Calculated properties

Compound & Space group & Case & Functional & Remark & Result \\
\hline
B2 AuZn & Pm-3m & - & DFT-r2SCAN & doubtful & Fermi-surface average of v$_F$ 15.87 10⁵ m/s \\
LaFeZn2 & P4/mmm & - & DFT-PBEsol & not the ground state & Fermi-surface average of v$_F$ 2.358 10⁵ m/s; spin polarization near the Fermi level -49.47 %; maximum site-projected spin moment 2.340 μB \\
L12 MnNi$_3$ & - & - & DFT-PBEsol & doubtful & Fermi-surface average of v$_F$ 2.207 10⁵ m/s \\
Mo-Fe-Ni compound MoFeNi$_2$ & P4/mmm & - & DFT-r2SCAN & doubtful & Fermi-surface average of v$_F$ 3.559 10⁵ m/s; spin polarization near the Fermi level -17.49 % \\
Ta2MnFe & P4/mmm & - & DFT-PBE & doubtful & Fermi-surface average of v$_F$ 3.518 10⁵ m/s \\
CaCuOSe & Pmmm & - & PBE+U & - & Fermi-surface average of v$_F$ 4.695 10⁵ m/s \\
titanium molybdenum nitride (TiMoN$_2$) & P$\bar{3}$m1 & +0.5% equibiaxial strain in (0001) & DFT (LDA) & - & Fermi-surface average of v$_F$ 3.482 10⁵ m/s; energy difference ΔE with respect to the unstrained lattice 1.034 meV/atom; half-trace of the in-plane stress tensor (compression negative) 3.442 GPa \\
L11 NiCu & R$\bar{3}$m & - & TPSS & - & Fermi-surface average of v$_F$ 3.664 10⁵ m/s; maximum site-projected spin moment 0.166 μB \\